Ag4 Cd7 La1 (I-4) | r²SCAN | density: 8.83 g cm⁻³ | ΔE vs. competing phases: 13 meV per atom | cohesive energy: 2.09 eV per atom | electronic density of states at the Fermi level N(E_F): 0.48 per eV per atom
beta-cristobalite-type GeO2 (I-42d) | HSE | net spin moment: 0.00 μB/atom